RPBE + defect scattering theory predicts that Al2Lu [Fd-3m, No. 227] (remark: not checked against measurements; this defect holds the excess only above a site fraction of about 1e-11 at 400 °C) has an off-stoichiometry residual resistivity coefficient per at.% Lu excess, for Lu atoms occupying Al sites at low defect concentration of 35.1 μΩ cm.